Compound; Space group; Method; Bulk modulus [GPa]
Zr2IrGa; P21/m; r²SCAN; 142
trigonal MgIr2O6; P321; r²SCAN; 229
tetragonal CaY2Au3; P4/mmm; r²SCAN; 76
hexagonal HfZr2B6; P6/mmm; r²SCAN; 248
orthorhombic Y5Pd2Al4; Pbam; r²SCAN; 76
PdCrO2; R-3m; r2SCAN+U; 189
FeAs2O6; C2/m; r2SCAN+U; 163
monoclinic MgIn2Bi2; Cm; r2SCAN+rVV10; 30
Ti2Mn2Fe2GeSi; P-4m2; r²SCAN; 127
monoclinic CsSF5; P2_1/m; r²SCAN; 12
tetragonal Y5ZnIn4; P4/mmm; r²SCAN; 63
Ca2Ag2Sn; C2/c; r²SCAN; 51
cubic CaLaCuAg; F-43m; r²SCAN; 51
rhombohedral RbLaO2; R-3m; r²SCAN; 71
Ti3PdPt2Zn2Al; Amm2; r²SCAN; 166
orthorhombic MnFeAl12; Amm2; r²SCAN; 104
Ag2ScAlSe4; Pmn21; r2SCAN+rVV10; 47
hexagonal HfZnGa; P6_3/mmc; r²SCAN; 129
orthorhombic Y2Nb3Ge4; Pnma; r²SCAN; 135
monoclinic C4H2N5NaO; P2_1/c; r2SCAN+rVV10; 20
rhombohedral RbTl2Rh3F12; R-3m; r²SCAN; 34
orthorhombic BaLaCuSe3; Pnma; r2SCAN+rVV10; 46
orthorhombic TaMnP; Pnma; r²SCAN; 200
triclinic Fe2Ti3W(PO4)6; P1; r2SCAN+U; 133